Computed values

Compound & Symmetry & Case & Method & Result \\
\hline
ZrCo2P2 & P-3m1, No. 164 & uniaxially strained by +3% along [11-20], zero transverse strain & PBEsol & lowest q = 0 optical phonon frequency ν_opt (minus sign if imaginary) 160.4 cm^-1 \\
FeCo4Pd & P2/m, No. 10 & - & LDA & magnetization M 1.6 μB/atom \\